First-principles data

- bare (001) surface of C54-TiSi₂, surface Ti atom (bonded to 7 Si, and to O of the adsorbate; 0.1 Å below the adsorbate-free surface's top heavy atom) beside reacted NO (split into N (on Si and Ti) and O (on Si and Ti)), surface coverage 0.64 nm⁻²: r2SCAN on r2SCAN+rVV10 geometries (remark: the thin slab distorts; the surface is metastable, as it has a lower form; other products may be lower) Bader charge of Ti (ground state) 1.28 e, Bader charge of Ti (with the core hole, counting its charge) 0.88 e
- bare TiN(100), surface Ti atom (bonded to 5 N, and to F of the adsorbate; 0.1 Å below the adsorbate-free surface's top heavy atom; one of 2 alike) beside intact adsorbed CF3COOH, coverage 0.86 per nm²: r2SCAN on r2SCAN+rVV10 geometries (remark: at best metastable, as a reacted form is lower) Bader charge of Ti (ground state) 1.82 e, Bader charge of Ti (with the core hole, counting its charge) 1.44 e